Computed values

WMoTe4, 2D slab, both in-plane lattice constants changed by +0.75% by SevenNet-l3i5 (machine-learned potential) → energy relative to the unstrained cell 0.978 meV/atom, mean in-plane stress, positive in tension 0.552 N/m
anatase-type SnO2 (I41/amd), +3% axial strain along [001] at fixed cross-section by rigid-ion Morse (force field) → energy relative to the unstrained cell 7.229 meV/atom, uniaxial stress, positive in tension 5.711 GPa
SiO2 (P3121), +3.6% biaxial strain in the (0001) plane by rigid-ion Morse (force field) → energy relative to the unstrained cell 8.815 meV/atom, mean in-plane stress, positive in tension 2.890 GPa
Cd3SeTe2 (C222), -4.5% equibiaxial strain in (100) by MACE-MPA-0 (machine-learned potential) → energy relative to the unstrained cell 25.71 meV/atom, mean in-plane stress, positive in tension -2.897 GPa
BeZnSe2 (P3m1), [0001]–[11-20] shear strain: +4.5% by DFT (PBE) → energy relative to the unstrained cell 3.904 meV/atom, shear stress 1.363 GPa
Cd2ZnS3 (I-4m2), +1% uniaxial strain along [100] by Stillinger-Weber (force field) → energy relative to the unstrained cell 0.774 meV/atom, uniaxial stress, positive in tension 1.074 GPa
HfZrMo2N4 (P-6m2), +2% biaxial strain in the (0001) plane, other dimensions held by DFT (PBE) → energy relative to the unstrained cell 16.99 meV/atom, mean in-plane stress, positive in tension 11.97 GPa
InGa5N6 (Cm), +1.5% equibiaxial strain in (001) by PET-OMAD-S (machine-learned potential) → energy relative to the unstrained cell 4.914 meV/atom, mean in-plane stress, positive in tension 4.314 GPa
Sr3ZrTi2O9 (Cmmm), -1.5% equibiaxial strain in (001) by r2SCAN meta-GGA → energy relative to the unstrained cell 7.638 meV/atom, mean in-plane stress, positive in tension -6.314 GPa
Cu2GaAlO4 (P-3m1), +1.2% equibiaxial strain in (0001) by DFT (PBEsol) → energy relative to the unstrained cell 2.595 meV/atom, mean in-plane stress, positive in tension 3.546 GPa
InGa6AlN8 (Pm), -0.5% equibiaxial strain in (010) by r2SCAN meta-GGA → energy relative to the unstrained cell 0.702 meV/atom, mean in-plane stress, positive in tension -1.924 GPa
InGaSSe (P-6m2), +0.75% equibiaxial strain in (0001) by r2SCAN+D4 → energy relative to the unstrained cell 0.959 meV/atom, mean in-plane stress, positive in tension 0.790 GPa
NiO (P42/mmc), uniaxially strained by -1% along [100] by DFT (PBE) → energy relative to the unstrained cell 0.690 meV/atom, uniaxial stress, positive in tension -2.203 GPa
TiCuAl2 (Imm2), uniaxially strained by +3% along [010] by SevenNet-0 (machine-learned potential) → energy relative to the unstrained cell 1.849 meV/atom, uniaxial stress, positive in tension 1.151 GPa
Cd3S2Se (P3m1), -1% equibiaxial strain in (0001) by PET-MAD-S 1.6+D3(BJ) (machine-learned potential) → energy relative to the unstrained cell 1.446 meV/atom, mean in-plane stress, positive in tension -0.888 GPa
GeSi3O8 (C2), -1% equibiaxial strain in (001) by MACE-MPA-0+D3(BJ) (machine-learned potential) → energy relative to the unstrained cell 0.579 meV/atom, mean in-plane stress, positive in tension -0.672 GPa
Sb2Te3, sheet, +1% biaxial strain in its plane by revPBE+D3(BJ) → energy relative to the unstrained cell 1.747 meV/atom, mean in-plane stress, positive in tension 0.907 N/m
MoTe2, 2D slab, both in-plane lattice constants changed by -1.2% by DFT-LDA → energy relative to the unstrained cell 3.899 meV/atom, mean in-plane stress, positive in tension -1.466 N/m
GeSi2C3 (P63mc), -0.8% biaxial strain in the (11-20) plane by MACE-MPA-0 (machine-learned potential) → energy relative to the unstrained cell 2.034 meV/atom, mean in-plane stress, positive in tension -3.694 GPa
NiMn2SnO6 (R3), (0001) biaxial strain, ε∥ = +3%, ε⊥ = 0 by MACE-MPA-0 (machine-learned potential) → energy relative to the unstrained cell 25.01 meV/atom, mean in-plane stress, positive in tension 11.22 GPa
Cd4Zn4STe7 (Cm), (100) biaxial strain, ε∥ = +2%, ε⊥ = 0 by DFT (PBE) → energy relative to the unstrained cell 6.777 meV/atom, mean in-plane stress, positive in tension 1.652 GPa
BiSi3 (Im-3m), (001) biaxial strain, ε∥ = +2%, ε⊥ = 0 by SevenNet-0 (machine-learned potential) → energy relative to the unstrained cell 9.690 meV/atom, mean in-plane stress, positive in tension 3.608 GPa
ScSnSe2I (I-4m2), +2% uniaxial strain along [001] by DFT-LDA → energy relative to the unstrained cell 2.396 meV/atom, uniaxial stress, positive in tension 1.231 GPa
2H-CuGaO2, +1.5% equibiaxial strain in (0001) by PET-MAD-S 1.6 (machine-learned potential) → energy relative to the unstrained cell 4.444 meV/atom, mean in-plane stress, positive in tension 4.231 GPa